Within LDA+U+SOC, tetragonal Cu<sub>2</sub>MnSiS<sub>4</sub> (I-42m, #121) is found to have a magnetic moment of 0.62 μ_B/atom.
VCr3Pt12 (Im-3m) was studied in DFT-PBEsol, where its magnetic moment equals 0.57 μ_B/atom.
Rh3Co4 (R3m) was studied in DFT-r2SCAN, where its magnetic moment equals 1.41 μ_B/atom.
Within DFT-PBEsol, a film with its surfaces parallel to the (11-20) planes of CoCuSn<sub>4</sub> (slab thickness ca. 9 Å, Miller indices {110} in the underlying cubic lattice, Ag substitution at the outermost Sn positions) is found to have a magnetic moment of 0.10 μ_B/atom.
NaMnCl3 (R-3) was studied in HSE03, where its magnetic moment equals 1.00 μ_B/atom.
Within DFT-HSE06, a film with its surfaces parallel to the (100) planes of Fe<sub>4</sub>Ni<sub>5</sub> (slab thickness ca. 11 Å, Miller indices {110} in the underlying cubic lattice, Ru substitution at the outermost Fe positions) is found to have a magnetic moment of 1.77 μ_B/atom.
The (010) face of monoclinic Cs<sub>4</sub>RhO<sub>4</sub> (C2/m, #12) (slab thickness = 6.6 Å) was studied in DFT-PBEsol, where its magnetic moment equals 0.33 μ_B/atom.
Within DFT-r2SCAN, the (10-10) surface of EuCdSn (P63mc) (4.2 Å film) is found to have a magnetic moment of 2.36 μ_B/atom.
Within PBEsol+SOC, tetragonal PuPd<sub>2</sub>Si<sub>2</sub> (I4/mmm, #139) (remark: not the ground state) is found to have a magnetic moment of 0.93 μ_B/atom.
Within PBEsol+SOC, trigonal GdLa<sub>2</sub>O<sub>3</sub> (P-3m1, #164) is found to have a magnetic moment of 1.10 μ_B/atom.
A film with its surfaces parallel to the (100) planes of ZrCo<sub>2</sub>P<sub>2</sub> (with a thickness of about 7 Å, orientation given in the ordered crystal's own axes) was studied in DFT-HSE06, where its magnetic moment equals 0.35 μ_B/atom.
The (010) face of orthorhombic Ag<sub>2</sub>NiGaF<sub>8</sub> (Cmmm, #65) (slab thickness = 3.7 Å) was studied in DFT-r2SCAN (remark: doubtful: the smearing may have much effect on the result), where its magnetic moment equals 0.08 μ_B/atom.
Within vdW-DF-cx, the (110) face of tetragonal Ni<sub>4</sub>Cu (I4/m, #87) (slab thickness = 3.9 Å) is found to have a magnetic moment of 0.55 μ_B/atom.
A film with its surfaces parallel to the (0001) planes of CoPd (slab thickness ca. 8 Å, Miller indices {111} in the underlying cubic lattice, Pt substitution at the outermost Pd positions) was studied in PBEsol+SOC, where its magnetic moment equals 1.00 μ_B/atom.
The (11-20) surface of SrRuOsO6 (P312) (10.5 Å film) was studied in DFT-HSE06 (remark: doubtful), where its magnetic moment equals 0.11 μ_B/atom.
A film with its surfaces parallel to the (100) planes of Fe<sub>2</sub>Pt<sub>2</sub>Ni<sub>5</sub> (≈12-Å-thick layer with the outermost Ni substituted by Co, indices in the ordered crystal's lattice basis) was studied in DFT (LDA), where its magnetic moment equals 1.28 μ_B/atom.
Within DFT-HSE06, the (10-10) face of rhombohedral ZnRhF<sub>6</sub> (R-3, #148) (slab thickness = 4.3 Å) is found to have a magnetic moment of 0.12 μ_B/atom.
Ti3Co2Cu (P4/mmm) was studied in DFT-r2SCAN, where its magnetic moment equals 0.18 μ_B/atom.
Within DFT-r2SCAN, monoclinic CoMn<sub>2</sub>S<sub>4</sub> (C2/m, #12) (remark: not the ground state; doubtful: the cell isn't fully relaxed) is found to have a magnetic moment of 1.29 μ_B/atom.
Within DFT (LDA), hexagonal MnFe<sub>6</sub>Ga (P-6m2, #187) (remark: doubtful) is found to have a magnetic moment of 0.71 μ_B/atom.
The (001) face of tetragonal Mo<sub>2</sub>VO<sub>6</sub> (P4<sub>2</sub>/mnm, #136) (slab thickness = 16.6 Å) was studied in AM05 (remark: doubtful: the cell's symmetry or starting geometry may have kept it from a lower structure), where its magnetic moment equals 0.14 μ_B/atom.
Within DFT-PBEsol, the (110) face of orthorhombic VSnS<sub>4</sub> (Imma, #74) (slab thickness = 7.4 Å) (remark: doubtful) is found to have a magnetic moment of 0.11 μ_B/atom.
The (110) face of orthorhombic K<sub>2</sub>Pd<sub>2</sub>CoS<sub>4</sub> (Fmmm, #69) (slab thickness = 5.3 Å) was studied in DFT-PBEsol, where its magnetic moment equals 0.24 μ_B/atom.
The (001) face of cubic AmP (Fm-3m, #225) (slab thickness = 11.2 Å) was studied in MS-B86bl, where its magnetic moment equals 3.00 μ_B/atom.
Within DFT (LDA), CsUAgSe3 (Cmcm) is found to have a magnetic moment of 0.33 μ_B/atom.
Within DFT-HSE06, NiPt2Ag5 (Cmmm) is found to have a magnetic moment of 0.13 μ_B/atom.
Within mBEEF, tetragonal SrMnSb<sub>2</sub> (P4/nmm, #129) (remark: not the ground state) is found to have a magnetic moment of 1.03 μ_B/atom.
The (001) surface of CrPd3Au (C2/c) (9.0 Å film) was studied in DFT-HSE06 (remark: not the ground state), where its magnetic moment equals 0.81 μ_B/atom.
triclinic NbMoCo<sub>5</sub>Pt (P1, #1) was studied in DFT-PBEsol, where its magnetic moment equals 0.22 μ_B/atom.
Within PBEsol+D3(BJ)+U, TmHg (Pm-3m) is found to have a magnetic moment of 0.69 μ_B/atom.
Within DFT-PBEsol, the (10-10) face of hexagonal SmPdZn (P-62m, #189) (slab thickness = 6.2 Å) is found to have a magnetic moment of 2.00 μ_B/atom.
rhombohedral Co<sub>5</sub>Cu<sub>2</sub> (R-3m, #166) was studied in r2SCAN+rVV10, where its magnetic moment equals 1.27 μ_B/atom.